Task: estimate the r2SCAN result for a Ga atom (bonded to 4 O; 2.83 Å from the defect) at interstitial H (charge +1; as a hydroxyl; nearest metals Ga at 2.4 Å, Ga at 2.5 Å, Ga at 2.6 Å, Ga at 2.8 Å and Ga at 3.1 Å) in non-crystalline In-Ga oxide of metal composition In:Ga = 1:5 (remark: not checked against measurements; a learned potential made the glass; includes a lasting rearrangement of the glass; without the cell's charged background, about 0.2 eV higher per unit of positive charge; with the core hole its sign may differ).
Answer: initial-state Ga 1s binding-energy shift (relative to its element's mean in the defect-free film) -0.27 eV and initial-state Ga 1s binding-energy shift (relative to the same atom without the defect) 0.00 eV

Q: What does PBEsol at r2SCAN's lattice give for a pair made of Al-site C and Al-site Y in alpha-Al2O3 (R-3c) (charge +2, C1 symmetry)?
A: The mean distance from C to 3 O neighbours (for the defect's C) is 1.299 Å.

Q: What does r2SCAN+rVV10//rev-vdW-DF2 give for dissociation of adsorbed SiH3CH3 into adsorbed CH3 and SiH3 on the Si-terminated (111) surface of C54 TiSi2 carrying 10.3 Cl atoms per nm² (1.36 nm² cell) (remark: the same calculation in rev-vdW-DF2 missed its lab check on clean surfaces' barriers; the layer has a lower arrangement that the search missed; the barrier may be too high, as the path starts above the reactants' lowest state; the surface itself rearranges; counts from the reactant's rearranged layer; the top may be too high, as its layer is in a higher form than the reactant's; may include a further rebuilding of the surface)?
A: The energy of the transition state relative to the gas-phase reactant is 2.72 eV.

Task: estimate the r2SCAN result for a pair made of Al-site Ge and a N interstitial in 2H-AlN (charge 0, Cs symmetry, local vibrational mode: the only one, an asymmetric N-N-Ge stretch).
Answer: share of the mode's kinetic energy (on the defect's N) 0.60, share of the mode's kinetic energy (on an N 1.48 Å from the defect's N) 0.35 and angle of the motion from the c axis (for the defect's N) 62 degrees

Task: estimate the r2SCAN with semicore states result for a Ga atom (bonded to 5 O at 1.83 to 2.06 Å) in amorphous InGaZnO_x (In/Ga/Zn molar ratio 2/3/1) (defect-free, quenched sample 3) (remark: such values missed their lab check; a learned potential made the glass).
Answer: quadrupole coupling C_Q of ⁷¹Ga 9.1 MHz

Task: estimate the HSE06 ΔSCF on r2SCAN geometries result for a pair made of O-site F and the Ge vacancy in alpha-quartz GeO2 (charge -1, atom: O with 1 O at 1.48 Å and 1 Ge at 1.82 Å, part of the defect) (remark: such values missed their lab check).
Answer: core-level O 1s binding-energy shift (relative to the perfect crystal) 0.74 eV

Task: estimate the harmonic transition-state theory on RPBE//rev-vdW-DF2 result for Co(acac)3 → Co(acac)2 + acac (reactant and products adsorbed on Co(0001)) (acac: acetylacetonate) (remark: close to its periodic image, so may depend on the cell's size; it probably has a faster way to split; no saddle, and the path may rise further).
Answer: log10 of the backward rate constant in s⁻¹ (300 °C, per site at unit coverages) 12.1 and log10 of the reaction probability per collision from the gas (300 °C) -26.4

Task: estimate the r2SCAN + Kubo-Greenwood on PBEsol geometries result for random substitution of aluminum by sulfur in CuAl2 (I4/mcm) (2.9 per 100 lattice sites, or 4% of the Al sites, atoms at rest, averaged over directions) (remark: many defects may have changed form on relaxing).
Answer: residual resistivity 26.2 μΩ cm and residual resistivity per defect concentration 9.2 μΩ cm per % of sites